Calculated properties

crystal & space group & theory & result \\
\hline
Ir1 Mo1 Ni2 & No. 62 & r2SCAN & shortest Ni–Ni distance 2.54 Å; distance between the nearest molybdenum and nickel atoms 2.55 Å; distance between the nearest nickel and iridium atoms 2.58 Å \\
Cd1 Mg1 P2 Yb1 & No. 156 & r2SCAN & distance between the nearest magnesium and phosphorus atoms 2.58 Å; distance between the nearest cadmium and phosphorus atoms 2.59 Å; distance between the nearest ytterbium and phosphorus atoms 2.93 Å \\
Mg1 Nb1 Ni2 Sn2 & No. 160 & r2SCAN & distance between the nearest niobium and nickel atoms 2.54 Å; distance between the nearest nickel and tin atoms 2.54 Å; distance between the nearest magnesium and nickel atoms 2.65 Å \\
Cl6 Cs1 Li1 Pt1 & No. 149 & r2SCAN+rVV10 & distance between the nearest platinum and chlorine atoms 2.33 Å; distance between the nearest lithium and chlorine atoms 2.52 Å; distance between the nearest cesium and chlorine atoms 3.41 Å \\
Ba2 Ni1 O5 Pd1 & No. 36 & r2SCAN+U & distance between the nearest nickel and oxygen atoms 1.87 Å; distance between the nearest palladium and oxygen atoms 2.00 Å; distance between the nearest barium and oxygen atoms 2.64 Å \\
Li2 O6 Ti1 V2 & No. 2 & r2SCAN+U & distance between the nearest titanium and oxygen atoms 1.96 Å; distance between the nearest vanadium and oxygen atoms 1.98 Å; distance between the nearest lithium and oxygen atoms 2.08 Å \\
Au5 Ir2 La4 & No. 10 & r2SCAN & shortest Ir–Ir distance 2.62 Å; distance between the nearest iridium and gold atoms 2.73 Å; shortest Au–Au distance 2.78 Å; distance between the nearest lanthanum and iridium atoms 2.89 Å \\
BaCdAsI & R-3m & r2SCAN+rVV10 & distance between the nearest cadmium and arsenic atoms 2.79 Å; distance between the nearest barium and arsenic atoms 3.34 Å; distance between the nearest barium and iodine atoms 3.38 Å \\